trigonal Sn3SeTe2 (P-3m1) was studied in r2SCAN+rVV10 (remark: doubtful: differences from other cells or methods may come from unequal k-meshes, smearings or other settings), where its bulk elastic modulus equals 49 GPa.

Within HSEsol, Ru3CoAl4 (I4/mmm) (+1.5% biaxial strain in the (110) plane) is found to have a computed bandgap energy of 0.00 eV.